Calculated properties

Within r2SCAN meta-GGA, layered LiMoO2(10-10) (#166) (thickness t = 8.0 Å) is found to have a mean distance to the nearest neighbour of 1.950 Å, a distance between the film's outermost nuclei of 7.694 Å and a shortest distance between two atoms of 1.738 Å.
Within r2SCAN meta-GGA, monoclinic Sc3Te2Se2(001) (#12) (thickness t = 13.6 Å) is found to have a mean distance to the nearest neighbour of 2.748 Å, a distance between the film's outermost nuclei of 12.25 Å and a shortest distance between two atoms of 2.617 Å.
Within r2SCAN meta-GGA, the (001) surface of Mg5In2Sn2 (C2/m) (12.4 Å film) is found to have a mean distance to the nearest neighbour of 3.046 Å, a distance between the film's outermost nuclei of 10.83 Å and a shortest distance between two atoms of 2.986 Å.
Within HSE06 hybrid DFT, tetragonal NaTaN2(110) (#122) (thickness t = 11.3 Å) is found to have a mean distance to the nearest neighbour of 2.030 Å, a distance between the film's outermost nuclei of 9.824 Å and a shortest distance between two atoms of 1.782 Å.
hexagonal WMo2Ru3(11-20) (#187) (thickness t = 4.1 Å) was studied in r2SCAN meta-GGA, where its mean distance to the nearest neighbour equals 2.520 Å, its distance between the film's outermost nuclei equals 2.538 Å and its shortest distance between two atoms equals 2.453 Å.
Within r2SCAN meta-GGA, cubic WAu(110) (#221) (thickness t = 13.6 Å) is found to have a mean distance to the nearest neighbour of 2.746 Å, a distance between the film's outermost nuclei of 12.34 Å and a shortest distance between two atoms of 2.727 Å.
Within HSE06 hybrid DFT, cubic AcSCl(110) (#216) (thickness t = 22.1 Å) is found to have a mean distance to the nearest neighbour of 2.990 Å, a distance between the film's outermost nuclei of 20.48 Å and a shortest distance between two atoms of 2.858 Å.
monoclinic Sc2Cr2CSi2(100) (#12) (thickness t = 4.2 Å) was studied in DFT (PBEsol), where its mean distance to the nearest neighbour equals 2.142 Å, its distance between the film's outermost nuclei equals 3.358 Å and its shortest distance between two atoms equals 1.823 Å.
The (100) surface of La2Pd2Te (P4/mbm) (11.7 Å film) was studied in DFT (PBEsol), where its mean distance to the nearest neighbour equals 2.872 Å, its distance between the film's outermost nuclei equals 10.00 Å and its shortest distance between two atoms equals 2.715 Å.
Within r2SCAN meta-GGA, tetragonal Y4ZnAl(110) (#123) (thickness t = 9.9 Å) is found to have a mean distance to the nearest neighbour of 3.069 Å, a distance between the film's outermost nuclei of 7.827 Å and a shortest distance between two atoms of 3.039 Å.
Within r2SCAN meta-GGA, the (100) surface of Sr6MgAg (I4/mmm) (5.7 Å film) is found to have a mean distance to the nearest neighbour of 3.465 Å, a distance between the film's outermost nuclei of 3.116 Å and a shortest distance between two atoms of 3.107 Å.
Within DFT (PBEsol), a (11-20) thin film of CaLa2P (~8 Å thick, indexed on the ordered crystal's axes, outermost Ca replaced by Mg) is found to have a mean distance to the nearest neighbour of 2.910 Å, a height between the outermost atoms of 6.095 Å and a distance from a replaced site to the nearest atom of the rest of the film of 3.288 Å.
rhombohedral Sc2InS(11-20) (#160) (thickness t = 8.8 Å) was studied in r2SCAN meta-GGA, where its mean distance to the nearest neighbour equals 2.611 Å, its distance between the film's outermost nuclei equals 7.532 Å and its shortest distance between two atoms equals 2.472 Å.
A (110) thin film of Zr3Ag5 (ca. 7 Å thick, outermost silver exchanged for gold) was studied in DFT (PBEsol), where its mean distance to the nearest neighbour equals 2.823 Å and its height between the outermost atoms equals 4.823 Å.
Within r2SCAN meta-GGA, monoclinic Sr4IrPd(001) (#15) (thickness t = 9.6 Å) is found to have a mean distance to the nearest neighbour of 2.905 Å, a distance between the film's outermost nuclei of 8.694 Å and a shortest distance between two atoms of 2.534 Å.
tetragonal SrCu2SiS4(100) (#121) (thickness t = 9.2 Å) was studied in HSE06 hybrid DFT, where its mean distance to the nearest neighbour equals 2.282 Å, its distance between the film's outermost nuclei equals 9.173 Å and its shortest distance between two atoms equals 2.131 Å.